Relaxed structures from a DFT study of the Si vacancy on Pd-terminated Fe2P-type Pd2Si(11-20)

They can include metastable forms and reference structures, such as a clean host or a free molecule. Learned potentials proposed many of the starting structures, and made any amorphous part.

A slab (Pd136Si71), relaxed in r2SCAN with the first 88 atoms held:
207
Lattice="14.0048 -11.2088 0 14.0048 11.2088 0 0 0 24" pbc="T T F"
Pd 14.005 -9.725 6.5
Pd 3.501 -1.483 6.5
Pd 7.002 -1.483 6.5
Pd 10.504 -1.483 6.5
Pd 14.005 -1.483 6.5
Pd 17.506 -1.483 6.5
Pd 21.007 -1.483 6.5
Pd 24.508 -1.483 6.5
Pd 3.501 1.483 6.5
Pd 7.002 1.483 6.5
Pd 10.504 1.483 6.5
Pd 14.005 1.483 6.5
Pd 17.506 1.483 6.5
Pd 21.007 1.483 6.5
Pd 24.508 1.483 6.5
Pd 14.005 9.725 6.5
Si 10.504 -7.473 7.356
Si 14.005 -7.473 7.356
Si 17.506 -7.472 7.356
Si 7.002 -3.736 7.356
Si 10.504 -3.736 7.356
Si 14.005 -3.736 7.356
Si 17.506 -3.736 7.356
Si 21.007 -3.736 7.356
Si 1.751 0 7.356
Si 5.252 0 7.356
Si 8.753 0 7.356
Si 12.254 0 7.356
Si 15.755 0 7.356
Si 19.257 0 7.356
Si 22.758 0 7.356
Si 26.259 0 7.356
Si 7.002 3.736 7.356
Si 10.504 3.736 7.356
Si 14.005 3.736 7.356
Si 17.506 3.736 7.356
Si 21.007 3.736 7.356
Si 10.504 7.472 7.356
Si 14.005 7.473 7.356
Si 17.506 7.472 7.356
Pd 8.753 -5.604 8.045
Pd 12.254 -5.604 8.045
Pd 15.755 -5.604 8.045
Pd 19.257 -5.604 8.045
Pd 8.753 5.604 8.045
Pd 12.254 5.604 8.045
Pd 15.755 5.604 8.045
Pd 19.257 5.604 8.045
Pd 12.254 -9.003 8.63
Pd 15.755 -9.003 8.63
Pd 5.252 -2.206 8.63
Pd 8.753 -2.206 8.63
Pd 12.254 -2.206 8.63
Pd 15.755 -2.206 8.63
Pd 19.257 -2.206 8.63
Pd 22.758 -2.206 8.63
Pd 5.252 2.206 8.63
Pd 8.753 2.206 8.63
Pd 12.254 2.206 8.63
Pd 15.755 2.206 8.63
Pd 19.257 2.206 8.63
Pd 22.758 2.206 8.63
Pd 12.254 9.003 8.63
Pd 15.755 9.003 8.63
Pd 0 0 9.069
Pd 3.501 0 9.069
Pd 7.002 0 9.069
Pd 10.504 0 9.069
Pd 14.005 0 9.069
Pd 17.506 0 9.069
Pd 21.007 0 9.069
Pd 24.508 0 9.069
Pd 10.504 -7.088 9.736
Pd 14.005 -7.088 9.736
Pd 17.506 -7.088 9.736
Pd 7.002 -4.121 9.736
Pd 10.504 -4.121 9.736
Pd 14.005 -4.121 9.736
Pd 17.506 -4.121 9.736
Pd 21.007 -4.121 9.736
Pd 7.002 4.121 9.736
Pd 10.504 4.121 9.736
Pd 14.005 4.121 9.736
Pd 17.506 4.121 9.736
Pd 21.007 4.121 9.736
Pd 10.504 7.088 9.736
Pd 14.005 7.088 9.736
Pd 17.506 7.088 9.736
Si 13.966 -9.331 10.586
Si 8.746 -5.588 10.621
Si 12.234 -5.604 10.63
Si 15.756 -5.599 10.576
Si 19.252 -5.633 10.598
Si 3.497 -1.866 10.579
Si 6.963 -1.856 10.585
Si 10.497 -1.857 10.608
Si 14.002 -1.867 10.6
Si 17.559 -1.857 10.644
Si 20.87 -1.885 10.639
Si 24.578 -1.895 10.585
Si 21.13 1.84 10.631
Si 3.456 1.872 10.621
Si 7.014 1.876 10.616
Si 10.509 1.866 10.609
Si 14.021 1.86 10.615
Si 17.421 1.865 10.623
Si 8.754 5.615 10.597
Si 12.256 5.585 10.597
Si 15.76 5.602 10.591
Si 19.269 5.565 10.591
Si 14.021 9.332 10.583
Si 24.577 1.865 10.664
Pd 1.745 0.011 11.246
Pd 22.726 -0.323 11.251
Pd 8.749 0.05 11.269
Pd 12.269 0.03 11.27
Pd 15.803 -0.04 11.284
Pd 26.24 0.007 11.254
Pd 5.225 0.17 11.256
Pd 19.302 0.214 11.282
Pd 19.281 3.157 11.647
Pd 22.771 3.311 11.69
Pd 15.745 -7.879 11.782
Pd 5.268 -3.399 11.841
Pd 8.706 -3.299 11.791
Pd 12.262 -3.312 11.785
Pd 15.824 -3.314 11.827
Pd 22.697 -3.315 11.785
Pd 5.221 3.317 11.808
Pd 8.771 3.344 11.812
Pd 12.273 3.329 11.811
Pd 15.737 3.374 11.824
Pd 12.298 7.768 11.84
Pd 15.765 7.821 11.849
Pd 12.215 -7.819 11.931
Pd 19.231 -3.447 11.867
Pd 14.027 -5.58 12.263
Pd 17.471 -5.65 12.281
Pd 10.48 -5.514 12.309
Pd 20.976 5.528 12.325
Pd 7.01 5.553 12.288
Pd 10.499 5.596 12.297
Pd 14.019 5.582 12.285
Pd 17.533 5.561 12.27
Pd 13.994 -9.788 12.926
Pd 3.511 -1.417 12.91
Pd 6.92 -1.368 12.92
Pd 13.971 9.765 12.932
Pd 24.651 -1.554 12.979
Pd 10.504 -1.426 12.961
Pd 14.01 -1.431 12.966
Pd 17.681 -1.342 13.024
Pd 24.35 1.277 13.018
Pd 3.42 1.437 13.031
Pd 10.516 1.434 12.985
Pd 14.073 1.412 12.992
Pd 7.006 1.466 13.006
Pd 20.781 -1.446 13.063
Pd 21.387 1.401 13.098
Pd 17.44 1.518 13.063
Si 22.779 -0.411 13.778
Si 19.348 0.373 13.8
Si 13.791 -7.394 13.911
Si 20.935 -3.911 13.934
Si 14.033 -3.757 13.942
Si 17.432 -3.847 13.879
Si 6.858 -3.665 13.874
Si 15.79 -0.055 13.915
Si 1.713 -0.026 13.884
Si 8.743 0.037 13.891
Si 12.272 0.017 13.897
Si 26.274 -0.01 13.903
Si 5.213 0.076 13.924
Si 21.689 3.74 13.905
Si 14.029 3.805 13.923
Si 14.012 7.395 13.924
Si 17.476 7.462 13.909
Si 17.433 -7.417 13.959
Si 10.47 -3.782 14.021
Si 7.004 3.8 13.995
Si 10.529 3.803 13.952
Si 17.462 3.879 14.003
Si 10.642 7.322 13.997
Pd 10.034 -7.445 14.143
Pd 19.225 -5.749 14.483
Pd 15.709 -5.569 14.488
Pd 12.36 -5.4 14.451
Pd 8.537 -5.167 14.532
Pd 19.517 2.83 14.464
Pd 8.763 5.547 14.497
Pd 12.297 5.55 14.508
Pd 15.779 5.687 14.488
Pd 19.155 5.85 14.489
Pd 22.76 -2.66 14.671
Pd 12.238 -8.941 14.788
Pd 15.607 -8.632 14.758
Pd 12.252 -2.43 14.787
Pd 15.799 -2.425 14.773
Pd 5.177 -2.331 14.833
Pd 8.684 -2.333 14.76
Pd 5.216 2.485 14.793
Pd 8.778 2.49 14.801
Pd 12.286 2.472 14.778
Pd 15.738 8.793 14.77
Pd 19.176 -2.753 14.887
Pd 15.723 2.545 14.873
Pd 12.339 8.724 14.869

A slab (Pd136Si71), relaxed in r2SCAN with the first 88 atoms held:
207
Lattice="14.0048 -11.2088 0 14.0048 11.2088 0 0 0 24" pbc="T T F"
Pd 14.005 -9.725 6.5
Pd 3.501 -1.483 6.5
Pd 7.002 -1.483 6.5
Pd 10.504 -1.483 6.5
Pd 14.005 -1.483 6.5
Pd 17.506 -1.483 6.5
Pd 21.007 -1.483 6.5
Pd 24.508 -1.483 6.5
Pd 3.501 1.483 6.5
Pd 7.002 1.483 6.5
Pd 10.504 1.483 6.5
Pd 14.005 1.483 6.5
Pd 17.506 1.483 6.5
Pd 21.007 1.483 6.5
Pd 24.508 1.483 6.5
Pd 14.005 9.725 6.5
Si 10.504 -7.473 7.356
Si 14.005 -7.473 7.356
Si 17.506 -7.472 7.356
Si 7.002 -3.736 7.356
Si 10.504 -3.736 7.356
Si 14.005 -3.736 7.356
Si 17.506 -3.736 7.356
Si 21.007 -3.736 7.356
Si 1.751 0 7.356
Si 5.252 0 7.356
Si 8.753 0 7.356
Si 12.254 0 7.356
Si 15.755 0 7.356
Si 19.257 0 7.356
Si 22.758 0 7.356
Si 26.259 0 7.356
Si 7.002 3.736 7.356
Si 10.504 3.736 7.356
Si 14.005 3.736 7.356
Si 17.506 3.736 7.356
Si 21.007 3.736 7.356
Si 10.504 7.472 7.356
Si 14.005 7.473 7.356
Si 17.506 7.472 7.356
Pd 8.753 -5.604 8.045
Pd 12.254 -5.604 8.045
Pd 15.755 -5.604 8.045
Pd 19.257 -5.604 8.045
Pd 8.753 5.604 8.045
Pd 12.254 5.604 8.045
Pd 15.755 5.604 8.045
Pd 19.257 5.604 8.045
Pd 12.254 -9.003 8.63
Pd 15.755 -9.003 8.63
Pd 5.252 -2.206 8.63
Pd 8.753 -2.206 8.63
Pd 12.254 -2.206 8.63
Pd 15.755 -2.206 8.63
Pd 19.257 -2.206 8.63
Pd 22.758 -2.206 8.63
Pd 5.252 2.206 8.63
Pd 8.753 2.206 8.63
Pd 12.254 2.206 8.63
Pd 15.755 2.206 8.63
Pd 19.257 2.206 8.63
Pd 22.758 2.206 8.63
Pd 12.254 9.003 8.63
Pd 15.755 9.003 8.63
Pd 0 0 9.069
Pd 3.501 0 9.069
Pd 7.002 0 9.069
Pd 10.504 0 9.069
Pd 14.005 0 9.069
Pd 17.506 0 9.069
Pd 21.007 0 9.069
Pd 24.508 0 9.069
Pd 10.504 -7.088 9.736
Pd 14.005 -7.088 9.736
Pd 17.506 -7.088 9.736
Pd 7.002 -4.121 9.736
Pd 10.504 -4.121 9.736
Pd 14.005 -4.121 9.736
Pd 17.506 -4.121 9.736
Pd 21.007 -4.121 9.736
Pd 7.002 4.121 9.736
Pd 10.504 4.121 9.736
Pd 14.005 4.121 9.736
Pd 17.506 4.121 9.736
Pd 21.007 4.121 9.736
Pd 10.504 7.088 9.736
Pd 14.005 7.088 9.736
Pd 17.506 7.088 9.736
Si 14.045 -9.331 10.587
Si 8.757 -5.633 10.598
Si 12.253 -5.599 10.576
Si 15.776 -5.604 10.63
Si 19.263 -5.588 10.621
Si 3.431 -1.895 10.585
Si 7.138 -1.885 10.637
Si 10.454 -1.857 10.642
Si 14.008 -1.866 10.599
Si 17.512 -1.857 10.607
Si 21.047 -1.855 10.585
Si 24.514 -1.866 10.579
Si 6.88 1.841 10.631
Si 10.586 1.866 10.623
Si 13.99 1.86 10.616
Si 17.501 1.866 10.609
Si 20.996 1.876 10.616
Si 24.554 1.872 10.621
Si 8.741 5.566 10.591
Si 12.25 5.602 10.591
Si 15.754 5.585 10.597
Si 19.256 5.615 10.597
Si 13.989 9.332 10.583
Si 3.434 1.865 10.664
Pd 26.264 0.012 11.246
Pd 5.283 -0.321 11.251
Pd 1.769 0.007 11.254
Pd 12.207 -0.033 11.283
Pd 15.741 0.03 11.27
Pd 19.261 0.05 11.268
Pd 8.707 0.217 11.282
Pd 22.785 0.17 11.256
Pd 8.728 3.16 11.65
Pd 5.238 3.312 11.69
Pd 12.264 -7.879 11.782
Pd 22.741 -3.398 11.841
Pd 5.311 -3.315 11.785
Pd 12.187 -3.316 11.828
Pd 15.747 -3.311 11.784
Pd 19.303 -3.299 11.791
Pd 15.737 3.33 11.811
Pd 19.239 3.346 11.812
Pd 22.789 3.317 11.807
Pd 12.272 3.372 11.823
Pd 12.245 7.821 11.849
Pd 15.711 7.768 11.84
Pd 15.794 -7.819 11.931
Pd 8.779 -3.447 11.867
Pd 10.538 -5.649 12.281
Pd 13.983 -5.58 12.263
Pd 17.529 -5.513 12.309
Pd 7.033 5.528 12.325
Pd 10.477 5.561 12.27
Pd 13.99 5.582 12.286
Pd 17.511 5.596 12.297
Pd 21.001 5.554 12.289
Pd 14.015 -9.788 12.927
Pd 21.089 -1.367 12.92
Pd 24.499 -1.417 12.909
Pd 14.038 9.765 12.932
Pd 3.359 -1.554 12.979
Pd 13.997 -1.43 12.965
Pd 17.506 -1.425 12.961
Pd 10.331 -1.342 13.02
Pd 3.66 1.278 13.019
Pd 13.939 1.413 12.994
Pd 17.494 1.434 12.985
Pd 24.59 1.438 13.033
Pd 21.004 1.467 13.006
Pd 7.227 -1.446 13.059
Pd 6.624 1.401 13.098
Pd 10.566 1.518 13.064
Si 5.231 -0.41 13.778
Si 8.661 0.368 13.804
Si 14.22 -7.393 13.912
Si 7.077 -3.911 13.936
Si 10.575 -3.846 13.88
Si 13.974 -3.755 13.941
Si 21.152 -3.664 13.873
Si 12.218 -0.052 13.915
Si 1.736 -0.01 13.902
Si 15.738 0.016 13.897
Si 19.267 0.037 13.891
Si 26.296 -0.026 13.884
Si 22.797 0.077 13.924
Si 6.32 3.739 13.906
Si 13.982 3.805 13.924
Si 13.996 7.394 13.924
Si 10.534 7.463 13.909
Si 10.577 -7.416 13.958
Si 17.54 -3.781 14.022
Si 17.482 3.804 13.952
Si 21.006 3.801 13.995
Si 10.543 3.879 14.002
Si 17.368 7.322 13.996
Pd 17.975 -7.444 14.144
Pd 8.787 -5.745 14.484
Pd 12.299 -5.567 14.488
Pd 15.649 -5.397 14.451
Pd 19.473 -5.167 14.532
Pd 8.491 2.828 14.469
Pd 19.247 5.547 14.497
Pd 15.712 5.551 14.508
Pd 12.23 5.686 14.488
Pd 8.855 5.85 14.489
Pd 5.25 -2.66 14.67
Pd 15.772 -8.941 14.789
Pd 12.403 -8.63 14.758
Pd 12.209 -2.423 14.773
Pd 15.756 -2.429 14.785
Pd 19.326 -2.332 14.761
Pd 22.833 -2.33 14.832
Pd 15.725 2.472 14.78
Pd 19.232 2.491 14.801
Pd 22.794 2.487 14.793
Pd 12.272 8.793 14.77
Pd 8.833 -2.745 14.885
Pd 12.284 2.547 14.87
Pd 15.67 8.723 14.868

A slab (Pd136Si71), relaxed in r2SCAN with the first 88 atoms held:
207
Lattice="14.0048 -11.2088 0 14.0048 11.2088 0 0 0 24" pbc="T T F"
Pd 14.005 -9.725 6.5
Pd 3.501 -1.483 6.5
Pd 7.002 -1.483 6.5
Pd 10.504 -1.483 6.5
Pd 14.005 -1.483 6.5
Pd 17.506 -1.483 6.5
Pd 21.007 -1.483 6.5
Pd 24.508 -1.483 6.5
Pd 3.501 1.483 6.5
Pd 7.002 1.483 6.5
Pd 10.504 1.483 6.5
Pd 14.005 1.483 6.5
Pd 17.506 1.483 6.5
Pd 21.007 1.483 6.5
Pd 24.508 1.483 6.5
Pd 14.005 9.725 6.5
Si 10.504 -7.473 7.356
Si 14.005 -7.473 7.356
Si 17.506 -7.472 7.356
Si 7.002 -3.736 7.356
Si 10.504 -3.736 7.356
Si 14.005 -3.736 7.356
Si 17.506 -3.736 7.356
Si 21.007 -3.736 7.356
Si 1.751 0 7.356
Si 5.252 0 7.356
Si 8.753 0 7.356
Si 12.254 0 7.356
Si 15.755 0 7.356
Si 19.257 0 7.356
Si 22.758 0 7.356
Si 26.259 0 7.356
Si 7.002 3.736 7.356
Si 10.504 3.736 7.356
Si 14.005 3.736 7.356
Si 17.506 3.736 7.356
Si 21.007 3.736 7.356
Si 10.504 7.472 7.356
Si 14.005 7.473 7.356
Si 17.506 7.472 7.356
Pd 8.753 -5.604 8.045
Pd 12.254 -5.604 8.045
Pd 15.755 -5.604 8.045
Pd 19.257 -5.604 8.045
Pd 8.753 5.604 8.045
Pd 12.254 5.604 8.045
Pd 15.755 5.604 8.045
Pd 19.257 5.604 8.045
Pd 12.254 -9.003 8.63
Pd 15.755 -9.003 8.63
Pd 5.252 -2.206 8.63
Pd 8.753 -2.206 8.63
Pd 12.254 -2.206 8.63
Pd 15.755 -2.206 8.63
Pd 19.257 -2.206 8.63
Pd 22.758 -2.206 8.63
Pd 5.252 2.206 8.63
Pd 8.753 2.206 8.63
Pd 12.254 2.206 8.63
Pd 15.755 2.206 8.63
Pd 19.257 2.206 8.63
Pd 22.758 2.206 8.63
Pd 12.254 9.003 8.63
Pd 15.755 9.003 8.63
Pd 0 0 9.069
Pd 3.501 0 9.069
Pd 7.002 0 9.069
Pd 10.504 0 9.069
Pd 14.005 0 9.069
Pd 17.506 0 9.069
Pd 21.007 0 9.069
Pd 24.508 0 9.069
Pd 10.504 -7.088 9.736
Pd 14.005 -7.088 9.736
Pd 17.506 -7.088 9.736
Pd 7.002 -4.121 9.736
Pd 10.504 -4.121 9.736
Pd 14.005 -4.121 9.736
Pd 17.506 -4.121 9.736
Pd 21.007 -4.121 9.736
Pd 7.002 4.121 9.736
Pd 10.504 4.121 9.736
Pd 14.005 4.121 9.736
Pd 17.506 4.121 9.736
Pd 21.007 4.121 9.736
Pd 10.504 7.088 9.736
Pd 14.005 7.088 9.736
Pd 17.506 7.088 9.736
Si 14.061 -9.348 10.606
Si 8.754 -5.614 10.596
Si 12.254 -5.619 10.577
Si 15.771 -5.606 10.638
Si 19.241 -5.607 10.638
Si 3.503 -1.885 10.604
Si 7.042 -1.878 10.604
Si 10.511 -1.864 10.587
Si 13.992 -1.863 10.591
Si 17.506 -1.863 10.6
Si 21.02 -1.863 10.591
Si 24.503 -1.864 10.588
Si 3.502 1.885 10.571
Si 6.949 1.861 10.607
Si 10.49 1.868 10.628
Si 14.019 1.875 10.619
Si 17.505 1.872 10.612
Si 20.994 1.875 10.619
Si 24.519 1.868 10.628
Si 8.753 5.591 10.578
Si 12.253 5.595 10.596
Si 15.754 5.606 10.6
Si 19.258 5.605 10.6
Si 13.962 9.33 10.604
Pd 1.731 -0.156 11.239
Pd 5.272 -0.145 11.239
Pd 8.753 0.043 11.261
Pd 26.259 0.048 11.261
Pd 12.237 0.146 11.265
Pd 15.752 0.054 11.264
Pd 19.26 0.059 11.264
Pd 22.774 0.142 11.265
Pd 12.253 -7.925 11.751
Pd 5.265 -3.368 11.819
Pd 8.76 -3.382 11.845
Pd 12.266 -3.378 11.838
Pd 22.747 -3.376 11.838
Pd 15.738 -3.336 11.811
Pd 19.273 -3.337 11.811
Pd 8.754 3.288 11.753
Pd 12.231 3.334 11.816
Pd 22.78 3.335 11.816
Pd 15.76 3.369 11.828
Pd 19.252 3.366 11.827
Pd 12.247 7.826 11.846
Pd 15.742 7.845 11.817
Pd 15.742 -7.843 11.859
Pd 5.266 3.364 11.86
Pd 10.521 -5.619 12.274
Pd 13.973 -5.625 12.275
Pd 17.506 -5.588 12.344
Pd 7.033 5.586 12.274
Pd 10.487 5.59 12.274
Pd 13.994 5.593 12.297
Pd 17.506 5.611 12.293
Pd 21.018 5.592 12.298
Pd 3.498 1.33 12.836
Pd 10.524 -1.414 12.923
Pd 13.963 -1.386 12.933
Pd 17.507 -1.425 12.947
Pd 21.046 -1.386 12.933
Pd 24.492 -1.413 12.923
Pd 14.055 -9.812 12.965
Pd 3.504 -1.489 13
Pd 7.024 -1.45 12.98
Pd 6.959 1.398 12.968
Pd 17.504 1.443 12.991
Pd 14.014 1.459 13.011
Pd 21.001 1.459 13.012
Pd 13.978 9.758 12.982
Pd 10.448 1.444 13.059
Pd 24.559 1.445 13.059
Si 10.538 -7.369 13.938
Si 14.315 -7.425 13.894
Si 10.537 -3.783 13.924
Si 13.921 -3.717 13.89
Si 21.09 -3.716 13.89
Si 1.764 -0.065 13.889
Si 5.239 -0.058 13.889
Si 8.742 -0.023 13.882
Si 15.754 0.019 13.892
Si 19.258 0.022 13.892
Si 26.271 -0.016 13.882
Si 12.24 0.062 13.919
Si 22.772 0.059 13.919
Si 6.698 3.787 13.894
Si 10.47 3.84 13.937
Si 17.504 3.833 13.947
Si 10.471 7.426 13.924
Si 7.054 -3.823 13.952
Si 17.507 -3.819 13.989
Si 14.015 3.84 13.968
Si 20.998 3.84 13.969
Si 13.952 7.386 13.952
Si 17.508 7.38 13.966
Pd 8.798 -5.569 14.489
Pd 12.231 -5.472 14.484
Pd 15.572 -5.333 14.47
Pd 19.441 -5.333 14.47
Pd 12.211 5.638 14.489
Pd 15.754 5.62 14.5
Pd 19.257 5.618 14.5
Pd 8.775 5.739 14.483
Pd 15.934 -8.919 14.739
Pd 12.405 -8.536 14.7
Pd 5.07 2.298 14.73
Pd 8.605 2.676 14.705
Pd 5.283 -2.523 14.784
Pd 8.799 -2.458 14.782
Pd 12.227 -2.371 14.817
Pd 15.734 -2.413 14.752
Pd 19.278 -2.412 14.753
Pd 22.786 -2.37 14.815
Pd 12.245 2.549 14.785
Pd 15.767 2.515 14.804
Pd 19.243 2.515 14.801
Pd 22.768 2.55 14.788
Pd 15.726 8.686 14.78
Pd 12.208 8.752 14.785

A slab (Pd136Si71), relaxed in r2SCAN with the first 88 atoms held:
207
Lattice="14.0048 -11.2088 0 14.0048 11.2088 0 0 0 24" pbc="T T F"
Pd 14.005 -9.725 6.5
Pd 3.501 -1.483 6.5
Pd 7.002 -1.483 6.5
Pd 10.504 -1.483 6.5
Pd 14.005 -1.483 6.5
Pd 17.506 -1.483 6.5
Pd 21.007 -1.483 6.5
Pd 24.508 -1.483 6.5
Pd 3.501 1.483 6.5
Pd 7.002 1.483 6.5
Pd 10.504 1.483 6.5
Pd 14.005 1.483 6.5
Pd 17.506 1.483 6.5
Pd 21.007 1.483 6.5
Pd 24.508 1.483 6.5
Pd 14.005 9.725 6.5
Si 10.504 -7.473 7.356
Si 14.005 -7.473 7.356
Si 17.506 -7.472 7.356
Si 7.002 -3.736 7.356
Si 10.504 -3.736 7.356
Si 14.005 -3.736 7.356
Si 17.506 -3.736 7.356
Si 21.007 -3.736 7.356
Si 1.751 0 7.356
Si 5.252 0 7.356
Si 8.753 0 7.356
Si 12.254 0 7.356
Si 15.755 0 7.356
Si 19.257 0 7.356
Si 22.758 0 7.356
Si 26.259 0 7.356
Si 7.002 3.736 7.356
Si 10.504 3.736 7.356
Si 14.005 3.736 7.356
Si 17.506 3.736 7.356
Si 21.007 3.736 7.356
Si 10.504 7.472 7.356
Si 14.005 7.473 7.356
Si 17.506 7.472 7.356
Pd 8.753 -5.604 8.045
Pd 12.254 -5.604 8.045
Pd 15.755 -5.604 8.045
Pd 19.257 -5.604 8.045
Pd 8.753 5.604 8.045
Pd 12.254 5.604 8.045
Pd 15.755 5.604 8.045
Pd 19.257 5.604 8.045
Pd 12.254 -9.003 8.63
Pd 15.755 -9.003 8.63
Pd 5.252 -2.206 8.63
Pd 8.753 -2.206 8.63
Pd 12.254 -2.206 8.63
Pd 15.755 -2.206 8.63
Pd 19.257 -2.206 8.63
Pd 22.758 -2.206 8.63
Pd 5.252 2.206 8.63
Pd 8.753 2.206 8.63
Pd 12.254 2.206 8.63
Pd 15.755 2.206 8.63
Pd 19.257 2.206 8.63
Pd 22.758 2.206 8.63
Pd 12.254 9.003 8.63
Pd 15.755 9.003 8.63
Pd 0 0 9.069
Pd 3.501 0 9.069
Pd 7.002 0 9.069
Pd 10.504 0 9.069
Pd 14.005 0 9.069
Pd 17.506 0 9.069
Pd 21.007 0 9.069
Pd 24.508 0 9.069
Pd 10.504 -7.088 9.736
Pd 14.005 -7.088 9.736
Pd 17.506 -7.088 9.736
Pd 7.002 -4.121 9.736
Pd 10.504 -4.121 9.736
Pd 14.005 -4.121 9.736
Pd 17.506 -4.121 9.736
Pd 21.007 -4.121 9.736
Pd 7.002 4.121 9.736
Pd 10.504 4.121 9.736
Pd 14.005 4.121 9.736
Pd 17.506 4.121 9.736
Pd 21.007 4.121 9.736
Pd 10.504 7.088 9.736
Pd 14.005 7.088 9.736
Pd 17.506 7.088 9.736
Si 8.765 -5.643 10.591
Si 12.248 -5.588 10.621
Si 15.735 -5.604 10.63
Si 19.258 -5.599 10.576
Si 3.518 -1.877 10.583
Si 6.997 -1.866 10.579
Si 10.464 -1.856 10.585
Si 13.998 -1.857 10.607
Si 17.503 -1.867 10.6
Si 21.06 -1.856 10.644
Si 24.372 -1.885 10.638
Si 24.631 1.84 10.631
Si 3.462 1.877 10.586
Si 6.956 1.872 10.621
Si 10.515 1.876 10.616
Si 14.01 1.866 10.609
Si 17.522 1.86 10.615
Si 20.922 1.865 10.623
Si 8.749 5.576 10.598
Si 12.255 5.615 10.597
Si 15.757 5.585 10.596
Si 19.261 5.602 10.591
Si 14.075 9.313 10.585
Si 14.073 -9.343 10.664
Pd 5.246 0.011 11.246
Pd 26.228 -0.322 11.251
Pd 1.732 0.007 11.254
Pd 15.77 0.03 11.27
Pd 19.304 -0.039 11.284
Pd 12.25 0.051 11.269
Pd 8.726 0.171 11.256
Pd 22.802 0.215 11.282
Pd 22.783 3.158 11.647
Pd 12.268 -7.897 11.69
Pd 5.262 -3.388 11.849
Pd 8.769 -3.399 11.841
Pd 12.207 -3.299 11.791
Pd 15.763 -3.312 11.785
Pd 19.325 -3.314 11.827
Pd 5.242 3.331 11.782
Pd 8.722 3.317 11.807
Pd 12.272 3.345 11.812
Pd 15.774 3.33 11.811
Pd 19.238 3.374 11.823
Pd 15.799 7.768 11.839
Pd 12.194 7.894 11.786
Pd 15.717 -7.819 11.93
Pd 22.733 -3.446 11.866
Pd 10.472 -5.681 12.325
Pd 17.528 -5.58 12.264
Pd 13.982 -5.514 12.309
Pd 6.968 5.56 12.281
Pd 10.511 5.553 12.288
Pd 14 5.596 12.297
Pd 17.52 5.583 12.285
Pd 21.034 5.561 12.27
Pd 3.468 -1.444 12.932
Pd 7.012 -1.417 12.91
Pd 10.422 -1.367 12.919
Pd 3.49 1.421 12.926
Pd 13.847 -9.931 13.018
Pd 14.005 -1.425 12.961
Pd 17.512 -1.431 12.966
Pd 21.182 -1.341 13.023
Pd 6.921 1.438 13.032
Pd 14.017 1.435 12.985
Pd 17.573 1.413 12.992
Pd 10.507 1.467 13.006
Pd 14.147 9.655 12.979
Pd 24.282 -1.445 13.062
Pd 24.888 1.401 13.098
Pd 20.942 1.519 13.063
Si 26.28 -0.41 13.778
Si 22.849 0.373 13.801
Si 11.188 -7.47 13.905
Si 17.291 -7.393 13.911
Si 17.535 -3.756 13.942
Si 20.934 -3.846 13.879
Si 6.971 -3.746 13.909
Si 10.36 -3.665 13.873
Si 19.292 -0.054 13.916
Si 1.766 -0.01 13.902
Si 5.214 -0.025 13.884
Si 12.244 0.037 13.891
Si 15.774 0.017 13.897
Si 8.714 0.077 13.924
Si 17.53 3.805 13.922
Si 10.431 7.298 13.935
Si 17.514 7.395 13.924
Si 13.971 -3.781 14.02
Si 6.929 3.793 13.959
Si 10.505 3.8 13.995
Si 14.03 3.804 13.953
Si 20.964 3.879 14.003
Si 14.143 7.322 13.996
Pd 13.537 -7.444 14.145
Pd 19.212 -5.567 14.488
Pd 8.65 -5.358 14.489
Pd 15.861 -5.398 14.451
Pd 12.039 -5.167 14.531
Pd 23.019 2.831 14.464
Pd 8.72 5.461 14.483
Pd 12.264 5.547 14.497
Pd 15.799 5.551 14.508
Pd 19.28 5.687 14.488
Pd 12.256 8.549 14.671
Pd 15.74 -8.942 14.79
Pd 5.234 -2.415 14.77
Pd 15.753 -2.429 14.787
Pd 19.3 -2.425 14.773
Pd 8.678 -2.331 14.832
Pd 12.185 -2.332 14.76
Pd 8.717 2.486 14.793
Pd 12.28 2.491 14.801
Pd 15.787 2.472 14.779
Pd 5.102 2.578 14.758
Pd 22.678 -2.751 14.886
Pd 19.224 2.546 14.872
Pd 15.84 8.724 14.869
